Task: estimate the LDA result for the Ruddlesden-Popper form of Sr₂ZrO₄ ((001) film at -2% biaxial strain, space group Pbca, the ideal Ruddlesden-Popper cell's axes a ≤ b, single domain at 0 K and fixed strain) (remark: not checked against measurements).
Answer: relative permittivity normal to the film between −1 and +1 MV/cm 14.2, induced polarization along the film normal at E = 1 MV/cm 1.17 μC/cm² and energy stored per unit volume at a through-thickness field of 1 MV/cm 0.59 J/cm³

Q: What does LDA give for rutile-structured TiO₂ with 2 yttrium substituted for titanium and 1 missing oxygen atom per 24 formula units (lowest-energy arrangement identified, unstressed, P1, a ≤ b in the ideal rutile setting, single-domain constant-strain response at 0 K) (remark: the same calculation in r2SCAN+rVV10 missed its lab check; the rutile cell can't hold a distortion that may lower it; the cell is polar, so this may be a frozen ferroelectric's response; undoped rutile TiO2 comes out much too soft)?
A: The secant permittivity along c between ±1 MV/cm is 209, the induced polarization P_ind at E = 1 MV/cm (along c, stiffer polarity) is 16.53 μC/cm², the energy-storage density W at E = 1 MV/cm (E ∥ c, stiffer polarity) is 7.39 J/cm³, the field-induced polarisation along c at 1 MV/cm, softer sense is 20.27 μC/cm² and the stored energy density W at E = 1 MV/cm (E ∥ c, softer sense) is 8.10 J/cm³.

Q: What does PBEsol give for anatase TiO2 with 1 Zn for Ti and 2 Sb for Ti in 8 formula units (lowest arrangement found, stress-free, space group P2, the ideal anatase cell's axes a ≤ b, single domain at 0 K and fixed strain) (remark: the same calculation in r2SCAN+rVV10 missed its lab check)?
A: The differential permittivity along b averaged over fields from −1 to +1 MV/cm is 32.5, the change in b-axis polarization from 0 to 1 MV/cm, for the stiffer sign of the field is 2.78 μC/cm², the stored energy density at 1 MV/cm along the b axis for the stiffer field polarity is 1.38 J/cm³, the P_ind along b at 1 MV/cm (softer field polarity) is 2.80 μC/cm² and the Wst (1 MV/cm, E ∥ b, softer sense) is 1.39 J/cm³.

Q: What does r2SCAN+rVV10 with PBEsol's Born charges and ε∞ give for the Ruddlesden-Popper form of Ba₃Hf₂O₇ (stress-free, space group I4/mmm, the ideal Ruddlesden-Popper cell's axes a ≤ b, single domain at 0 K and fixed strain) (remark: not checked against measurements)?
A: The differential permittivity along b averaged over fields from −1 to +1 MV/cm is 31.6, the induced polarisation along the b axis at 1 MV/cm is 2.71 μC/cm² and the b-axis energy storage density (ESD) at 1 MV/cm is 1.34 J/cm³.

Task: estimate the LDA result for Sr-doped, O-deficient anatase TiO₂ (2 Sr_Ti + 2 V_O in 8 f.u.) (energetically most favorable arrangement found, stress-free cell (P1̄), referred to ideal anatase axes with a ≤ b, mechanically clamped single-domain response at 0 K) (remark: the same calculation in r2SCAN+rVV10 missed its lab check; the anatase cell is probably only metastable; the anatase cell is partly reconstructed).
Answer: secant permittivity along c between ±1 MV/cm 15.6, change in c-axis polarization from 0 to 1 MV/cm 1.29 μC/cm² and energy-storage density W at E = 1 MV/cm (E ∥ c) 0.65 J/cm³

Task: estimate the LDA result for Hf-doped BaTiO₃ perovskite (3 Hf replacing Ti per 8 f.u.) (one quasi-random cell, stress-free, space group Cm, pseudocubic axes a ≤ b ≤ c, single domain at 0 K and fixed strain) (remark: the same calculation in r2SCAN+rVV10 missed its lab check; the cell is polar, so this may be a frozen ferroelectric's response).
Answer: dielectric constant along a between fields of ±1 MV/cm 53.6, ΔPa at E = 1 MV/cm (stiffer polarity) 4.39 μC/cm², energy storage density (ESD) at 1 MV/cm in the stiffer of the ±a directions 2.15 J/cm³, field-induced polarization along a at 1 MV/cm (softer sense) 4.92 μC/cm² and energy storage density at 1 MV/cm along the a axis, in the softer sense 2.53 J/cm³

Task: estimate the LDA result for rutile-structured TiO₂ with 2 lanthanum substituted for titanium and 1 missing oxygen atom per 8 formula units (most stable structure found, P1 symmetry, monodomain (101) film epitaxially constrained to SnO₂, axes referred to ideal rutile, evaluated at fixed strain and 0 K) (remark: the same calculation in r2SCAN+rVV10 missed its lab check; the rutile cell is probably only metastable; the rutile cell is partly reconstructed; for one orientation of the dopants; undoped rutile TiO2 comes out much too soft).
Answer: relative permittivity normal to the film between −1 and +1 MV/cm 26.8, field-induced polarization perpendicular to the film at 1 MV/cm, for the stiffer field polarity 2.28 μC/cm² and capacitive energy density at 1 MV/cm (E ⊥ film plane, stiffer bias direction) 1.14 J/cm³

Q: What does r2SCAN+rVV10 with PBEsol's Born charges and ε∞ give for anatase TiO2 with 1 In for Ti and 1 Cl for O in 8 formula units (lowest arrangement found, stress-free, space group P1, the ideal anatase cell's axes a ≤ b, single domain at 0 K and fixed strain) (remark: this method missed its lab check; functionals give different forms of the anatase cell; functionals disagree on how polar it is)?
A: The dielectric constant along a between fields of ±1 MV/cm is 31.6, the ΔPa at E = 1 MV/cm (stiffer polarity) is 2.67 μC/cm², the energy storage density (ESD) at 1 MV/cm in the stiffer of the ±a directions is 1.33 J/cm³, the field-induced polarization along a at 1 MV/cm (softer sense) is 2.74 μC/cm² and the energy storage density at 1 MV/cm along the a axis, in the softer sense is 1.38 J/cm³.

Task: estimate the r2SCAN+rVV10 with PBEsol's Born charges and ε∞ result for the Ruddlesden-Popper form of Sr₄Ti₃O₁₀ ((001) film at +3% biaxial strain, space group Aea2, the ideal Ruddlesden-Popper cell's axes a ≤ b, single domain at 0 K and fixed strain) (remark: this method missed its lab check; the Ruddlesden-Popper cell can't hold tilts that may lower it; the cell is polar, so this may be a frozen ferroelectric's response).
Answer: relative permittivity normal to the film between −1 and +1 MV/cm 25.9, induced polarization along the film normal at E = 1 MV/cm 2.21 μC/cm² and energy stored per unit volume at a through-thickness field of 1 MV/cm 1.10 J/cm³

Q: What does LDA give for a rutile cell of 8 TiO₂ formula units in which germanium replaces 1 of the titanium atoms (coherent epitaxial (101) film on IrO₂ substrate, space group P1̄, parent rutile axes, single-domain state at 0 K, strain held fixed) (remark: the same calculation in r2SCAN+rVV10 missed its lab check; undoped rutile TiO2 comes out much too soft)?
A: The relative permittivity normal to the film between −1 and +1 MV/cm is 164, the induced polarization along the film normal at E = 1 MV/cm is 14.39 μC/cm² and the energy stored per unit volume at a through-thickness field of 1 MV/cm is 6.86 J/cm³.

Q: What does r2SCAN+rVV10 with PBEsol's Born charges and ε∞ give for perovskite-phase SrTiO₃ with 1 magnesium and 2 tantalum co-substituted for titanium in every 4 formula units (lowest arrangement found, stress-free, space group P-1, pseudocubic axes a ≤ b ≤ c, single domain at 0 K and fixed strain) (remark: this method missed its lab check; its symmetry isn't settled; omits the quantum motion that keeps real SrTiO3 non-polar)?
A: The dielectric constant along a between fields of ±1 MV/cm is 105, the ΔPa at E = 1 MV/cm is 9.18 μC/cm² and the energy storage density at 1 MV/cm along the a axis is 3.46 J/cm³.

Q: What does LDA give for rutile TiO2 with 2 In for Ti and 1 Mo for Ti in 8 formula units (lowest arrangement found, stress-free, space group Imm2, the ideal rutile cell's axes a ≤ b, single domain at 0 K and fixed strain) (remark: the same calculation in r2SCAN+rVV10 missed its lab check; the cell is polar, so this may be a frozen ferroelectric's response; undoped rutile TiO2 comes out much too soft)?
A: The differential permittivity along b averaged over fields from −1 to +1 MV/cm is 57.9, the change in b-axis polarization from 0 to 1 MV/cm, for the stiffer sign of the field is 5.03 μC/cm², the stored energy density at 1 MV/cm along the b axis for the stiffer field polarity is 2.44 J/cm³, the P_ind along b at 1 MV/cm (softer field polarity) is 5.05 μC/cm² and the Wst (1 MV/cm, E ∥ b, softer sense) is 2.44 J/cm³.

Q: What does LDA give for rutile-structured TiO₂ with Ti-site co-substitution of 1 Ca and 2 Ta per 8-f.u. supercell (Cm symmetry, lowest in energy of the configurations tested, zero-stress cell, axes as in ideal rutile (a ≤ b), single domain at constant strain and 0 K) (remark: the same calculation in r2SCAN+rVV10 missed its lab check; the cell is polar, so this may be a frozen ferroelectric's response; undoped rutile TiO2 comes out much too soft)?
A: The differential permittivity along b averaged over fields from −1 to +1 MV/cm is 87.8, the change in b-axis polarization from 0 to 1 MV/cm, for the stiffer sign of the field is 7.68 μC/cm², the stored energy density at 1 MV/cm along the b axis for the stiffer field polarity is 3.79 J/cm³, the P_ind along b at 1 MV/cm (softer field polarity) is 7.70 μC/cm² and the Wst (1 MV/cm, E ∥ b, softer sense) is 3.80 J/cm³.

Task: estimate the r2SCAN+rVV10 with PBEsol's Born charges and ε∞ result for MgO in the rock-salt structure with Ca occupying 4 of the 16 Mg sites in the cell (one quasi-random atomic arrangement, lattice vectors frozen at their stress-free values, symmetry P1, pseudo-cubic axes a, b, c from shortest to longest, one domain at 0 K) (remark: not checked against measurements; r2SCAN+rVV10 misses the rise in permittivity seen in real (Be,Mg)O films).
Answer: secant permittivity along c between ±1 MV/cm 15.6, change in c-axis polarization from 0 to 1 MV/cm 1.29 μC/cm² and energy-storage density W at E = 1 MV/cm (E ∥ c) 0.65 J/cm³

Task: estimate the r2SCAN+rVV10 with PBEsol's Born charges and ε∞ result for a NaCl-type MgO–BeO superlattice with (110) orientation (2 and 1 cation planes in turn, stress-free, space group P21/m, pseudocubic axes a ≤ b, single domain at 0 K and fixed strain) (remark: not checked against measurements; r2SCAN+rVV10 misses the rise in permittivity seen in real (Be,Mg)O films).
Answer: relative permittivity perpendicular to the layers, evaluated between ±1 MV/cm 7.48, dielectric polarisation induced along the layer normal by a 1 MV cm⁻¹ field 0.57 μC/cm² and stored energy density ∫E dP from 0 to 1 MV/cm normal to the layers 0.29 J/cm³

Q: What does PBEsol give for rutile-structured TiO₂ with Ti-site co-substitution of 1 La and 1 P per 8-f.u. supercell (lowest-energy arrangement identified, unstressed, P1, a ≤ b in the ideal rutile setting, single-domain constant-strain response at 0 K) (remark: the same calculation in r2SCAN+rVV10 missed its lab check; the rutile cell is partly reconstructed; undoped rutile TiO2 comes out much too soft)?
A: The secant permittivity along c between ±1 MV/cm is 27.3, the induced polarization P_ind at E = 1 MV/cm (along c, stiffer polarity) is 2.32 μC/cm², the energy-storage density W at E = 1 MV/cm (E ∥ c, stiffer polarity) is 1.16 J/cm³, the field-induced polarisation along c at 1 MV/cm, softer sense is 2.33 μC/cm² and the stored energy density W at E = 1 MV/cm (E ∥ c, softer sense) is 1.16 J/cm³.